When one tungsten adatom on a 1×1 commensurate rhenium overlayer two atomic layers thick on Ru(0001) is calculated with r²SCAN+rVV10 (remark: the added element's arrangement is assumed), the shortest distance to an Re atom at the most stable adsorption site is 2.42 Å, the adatom z coordinate at its ground-state site, with the clean surface's topmost atom at z = 0 is 1.91 Å, the net Bader charge at the lowest-energy adsorption site is 0.23 e, the abs(μ_spin) on the adatom (Hirshfeld, lowest site) is 0.00 μ_B and the E_hcp − E_fcc is -0.310 eV.